Simulation summary

| Crystal | Symmetry | System | Theory | Remark | Result |
|---|---|---|---|---|---|
| free-standing (100)-oriented anatase TiO₂ film (I41/amd, 8 cation layers thick) | - | 2×1 cell, with 2 × (3 O replaced by 2 N) on each face per 72 Å² cell | r2SCAN on r2SCAN+rVV10 geometries | not checked against measurements; these methods wrongly put other TiO2 phases below rutile | relative energy with respect to bulk rutile (P42/mnm) and isolated NH₃ and H₂O molecules at 0 K 783.2 meV per cation; excess energy of the underlying bulk polymorph over bulk rutile (P42/mnm) -42.5 meV per cation |
| pristine Ta(110) | - | F atom (bonded to 3 Ta of the surface; one of 2 alike) of reacted WF6 (split into F4W (on Ta) and 2 × F (on Ta)), coverage 0.81 per nm² | r2SCAN+rVV10 | other products may be lower | min. F-Ta bond length (to surface) 2.17 Å; maximum F–Ta bond distance to the substrate 2.23 Å; vertical distance above the highest heavy atom of the adsorbate-free surface 1.3 Å |
| reaction SiH3N(CH3)2* → N(CH3)2* + SiH3* on Si-terminated NiSi2(111) precovered with 3.5 N(CH3)2 per nm² | - | 1.15 nm² cell | rev-vdW-DF2 | the layer rearranges into a higher form than its reference, and a lower one may exist | N-Si bond length in the transition state (breaking bond) 2.38 Å; ν_imag of the transition state (magnitude, slab frozen) 253 1/cm; net adsorbate charge at the transition state from Bader analysis -0.52 e; ZPE correction to the forward barrier 0.03 eV |
| cubic BAs | F-43m | Sb incorporated on the B sublattice, in its lowest form at each charge | DD-r2SCAN | not checked against measurements | elastic dipole P at charge +1, Fermi level at the valence band maximum, with P_ij = P δ_ij (positive for expansion of the host) 23.2 eV |
| wurtzite GaN | P6₃mc | Li–Sc defect pair (Liᵢ–Sc_Ga), charge +1, atom: N with 1 Li at 1.90 Å, 3 Ga at 1.98 to 2.00 Å and 1 Sc at 2.08 Å, 1.9 Å from the defect | HSE06 ΔSCF on r2SCAN geometries | such values missed their lab check | change in nitrogen 1s binding energy from its perfect-crystal value 0.22 eV |
| boron substituted on an Si site at the coincidence interface of tetragonal MoSi₂(110) with O-terminated low (α) quartz SiO₂(0001) | - | one solute atom per 1.59 nm², matched at 9:7 surface cells, rotated by 19°, SiO2 strained by 4.4% and 4% | DFT-PBEsol | not checked against measurements; an idealized interface, with no sites tried inside the SiO2; the partner has distorted; the solute relaxes over 1 Å off that site | E_seg at the most stable segregation site, relative to a substitutional site in bulk MoSi₂ (negative if bound) -1.27 eV |
| one sulfur atom introduced into the amorphous Ta₂N structure | - | mean over cells, without zero-point energy | DFT-r2SCAN | not checked against measurements; a most stable site has a host atom moved to another place, and a lower one may have been missed; an unconverged hop may be higher; for H in metallic glasses such barriers are mostly above the measured ones; a learned potential made the glass | diffusion energy barrier 3.90 eV |
| hydroxylated w-ZnO(0001) with a bridging OH coverage of 5.6 nm⁻² | - | C atom (in C2H5; bonded to 2 H and C, and to Zn of the surface) of reacted AlEt3 (split into C4H10Al (on O) and C2H5 (on Zn)), coverage 0.92 per nm² | HSE06 ΔSCF on r2SCAN+rVV10 geometries | not checked against measurements; the slab has an unscreened polarization field; other products may be lower | C 1s CLS (ref. C bonded to 2 H, C and Al in AlEt3 gas) -2.97 eV |
| a bilayer of H-MoSeTe (Te-Mo-Se from the bottom) on H-MoSeTe (Se-Mo-Te from the bottom) sliding from AbA BcB to AbA CaC stacking | - | sites lettered from the bottom, anions in capitals | rev-vdW-DF2 | the same calculation in r2SCAN+rVV10 missed its lab check; sensitive to the choice of valence shells | domain wall (DW) width (shear type, Frenkel-Kontorova estimate) 3.72 nm |
| α-cristobalite SiO₂(101) slab with 4.9 single Si–OH groups per square nanometer of surface | - | reaction O-Si(SiCl3)Cl2* + tBuOH → O-Si(SiCl3)Cl(OtBu)* + HCl (co-reactant's ligand exchange; following O-H* + Si2Cl6 → O-Si(SiCl3)Cl2* + HCl; the grafted Si is bonded to one O of the surface; SiCl3 = trichlorosilyl), 1.63 nm² cell | rev-vdW-DF2//r2SCAN+rVV10 | r2SCAN+rVV10 missed its lab check on barriers; a higher saddle may lie on the way | intrinsic activation energy (adsorbed state to transition state) 0.67 eV; relative energy of the TS (separated reactants = 0) -0.15 eV; backward activation energy from the adsorbed product complex 0.63 eV; maximum rise in energy from any state to a later one on the full reaction and desorption profile 0.67 eV |
| CuAl₂ | I4/mcm | C16 structure, in shear on (011) along [11-1], other stresses relaxed | DFT-r2SCAN | - | separation of the copper–aluminum neighbours most extended by the load when sheared to 10.5% strain 2.688 Å; separation of the copper–aluminum neighbours most extended by the load when sheared to 14% strain 2.744 Å; separation of the copper–aluminum neighbours most extended by the load when sheared to 17.5% strain 2.813 Å; separation of the copper–aluminum neighbours most extended by the load when sheared to 21% strain 2.886 Å; separation of the copper–aluminum neighbours most extended by the load when sheared to 22.6% strain 2.971 Å; separation of the copper–aluminum neighbours most extended by the load when sheared to 24.5% strain 3.076 Å |
| polar orthorhombic (Pca21) Hf0.5Zr0.5O2 with Lu on 6.25% of the cation sites and compensating vacancies on 1.56% of the O sites | - | clamped to the polar phase's (111) plane at -2% biaxial strain, in its own lowest orientation, one quasi-random Hf15Zr15Lu2O63 cell | HSE06 on r2SCAN+rVV10 geometries | not checked against measurements | calculated band-gap energy (counting any defect levels) 4.90 eV |
| aqueous cleavage of the Si-O bond of Si(OH)2-O in the ring Si(OH)2O(SiH2O)3 (a cluster model of SiO2) by F⁻ with NH4⁺ | - | 3 further explicit waters, etchant at 1 mol/L, its parts already together, associative path | ωB97M-V/SMD//B3LYP-D4 | this method missed its lab check | Gibbs free energy of the reactant complex relative to the separated reactants at 25 °C 15.8 kJ/mol; G(TS1) − G(separated reactants) for Si–F formation at 25 °C 36.5 kJ/mol; ΔG(INT) vs. separated reactants (adduct, 25 °C) 18.8 kJ/mol; ΔG of TS2 vs. separated reactants (Si–O cleavage, 25 °C) 59.5 kJ/mol; ΔG of the product complex vs. separated reactants (25 °C) 27.3 kJ/mol |
| bare C54-TiSi2(001) | - | N atom (in C6H18HfN3; bonded to 2 C and Hf) of reacted HfCp(NMe2)3 (split into C6H18HfN3 (on Si and Ti) and C5H5 (on Ti)), coverage 0.64 per nm² | RPBE ΔSCF on r2SCAN+rVV10 geometries | not checked against measurements; the thin slab distorts; the surface is metastable, as it has a lower form; other products may be lower; the hole is probably overscreened in this small cell; a charge-transfer final state, so the main line may lie higher | core-level N 1s binding-energy shift (relative to N bonded to 2 C and Hf in gaseous HfCp(NMe2)3, a mean over 3 such atoms, after adding the adsorbate-free surface's work function) -1.03 eV |
| reaction of Si(NHSiH₃)₃-NH₂ (Si3N4 cluster model) with two HF in water to break the Si–N bond | - | 3 further explicit waters, etchant at 1 mol/L, its parts already together, associative path | ωB97M-V/SMD//B3LYP-D4 | this method missed its lab check | ΔG(INT) vs. separated reactants (adduct, 25 °C) -44.2 kJ/mol |
| excess V atom in non-crystalline W₃₉Si₂₃N₃₈ | - | relaxed from the largest voids, mean over sites | RPBE on r2SCAN geometries | not checked against measurements; a learned potential made the glass; the glass settled further at some sites | dissolution energy relative to bulk V -0.36 eV |
| near-interface Si dangling bond backed by three N, Si₃N₄ on the polar faces of Al₀.₂₅Ga₀.₇₅N | - | 5.1 Å into the amorphous Si3N4 from interface 2, the N face, (000-1), of Al0.25Ga0.75N against Si3N4, total charge 0, reaction: among the atoms of Si-H + NH3, a step that breaks Si-H, Si-H and N-H and forms Si-H, Si-H and H-N | DFT-HSE06 | one path at one site in one model; not checked against measurements | total-energy change from initial to final state 0.00 eV |
| single adatom of Mo at a step of type A (square microfacet) on Os(0001) | - | - | transition-state theory on RPBE with r2SCAN+rVV10's prefactor | the same calculation in r2SCAN+rVV10 missed its lab check on barriers | terrace hopping rate per path at 25 °C 43 s⁻¹; terrace hopping rate per path at 100 °C 6600 s⁻¹; terrace hopping rate per path at 250 °C 2e+06 s⁻¹; terrace hopping rate per path at 400 °C 4.9e+07 s⁻¹ |
| abstraction reaction NiCl₂ + GeH₃ → NiCl + GeH₃Cl in the gas phase | - | - | PBE0-D3(BJ)//ωB97X-D3(BJ) | the same calculation in ωB97M-V missed its lab check on transition metals' reaction enthalpies | 298 K reaction enthalpy -45.1 kJ/mol |
| amorphous phase of In-Ga-Zn-O with 1:3:2 cation stoichiometry | - | O atom (neighbours Zn at 1.98 Å (which has 5 O), In at 2.05 Å (5 O), In at 2.14 Å (6 O), In at 2.21 Å (6 O)), defect-free, quenched sample 6, 1 eV broadening, energy scale calibrated to ZnO's measured peak | r2SCAN with a full core hole | not checked against measurements; a learned potential made the glass | maximum cross-section σ_max of the 1st of 3 O K-edge absorption peaks 1.04 Mb; O K-edge absorption cross section at the 2nd of 3 peaks 0.70 Mb; σ_abs at the 3rd of 3 O K-edge peaks 0.85 Mb |
| amorphous In-Ga oxide (In:Ga = 1:2) | - | O atom (bonded to 1 In and 2 Ga; 3.75 Å from the defect) at interstitial H (charge -1; as H on metal; nearest metals Ga at 1.7 Å, Ga at 1.9 Å, In at 3.3 Å, Ga at 3.4 Å and Ga at 3.4 Å) | DFT-r2SCAN | not checked against measurements; a learned potential made the glass; usually not the lowest form at this charge; without the cell's charged background, about 0.2 eV higher per unit of positive charge; with the core hole its sign may differ | O 1s XPS binding energy shift (initial-state approximation) referenced to the mean of all O sites in the defect-free film -0.60 eV; initial-state chemical shift of the O 1s XPS binding energy from the same atom's defect-free value -0.46 eV |
| InAs | F-43m | in compression along [110], other stresses relaxed | DFT-PBEsol | - | compressive load per unit instantaneous area at 0.8% axial shortening 0.59 GPa; compressive load per unit instantaneous area at 2% axial shortening 1.49 GPa; compressive load per unit instantaneous area at 4% axial shortening 3.14 GPa; compressive load per unit instantaneous area at 6% axial shortening 4.87 GPa; compressive load per unit instantaneous area at 8% axial shortening 6.69 GPa; compressive load per unit instantaneous area at 10% axial shortening 8.53 GPa |
| alpha-Al₂O₃ | - | Zr–F defect pair (Zr_Al–F_O), charge -1, spin 1/2, about C1 symmetry | r2SCAN on HSE06 geometries | - | total spin-up minus spin-down population of the Al atoms 0.15 electrons; total spin-up minus spin-down population of the F atoms 0.07 electrons; total spin-up minus spin-down population of the O atoms 0.21 electrons; total spin-up minus spin-down population of the Zr atoms 0.57 electrons |
| monoclinic As2Se3 | P21/c | Cr on As's site, on the 4e site with 3 Se neighbours at a mean 2.42 Å, in the growth that favours it most, with chemical potentials relative to the elements of -1.8 eV for Cr and 0 eV for As | r2SCAN+rVV10 with HSE06 band edges | not checked against measurements | formation energy E_f of the defect with charge +1 for a Fermi level at the top of the valence band 1.21 eV; formation energy E_f of the defect with charge 0 for a Fermi level at the top of the valence band 1.37 eV; formation energy E_f of the defect with charge -1 for a Fermi level at the top of the valence band 2.78 eV; formation energy E_f of the defect with charge -2 for a Fermi level at the top of the valence band 4.87 eV; defect formation enthalpy with the Fermi energy at midgap 1.37 eV |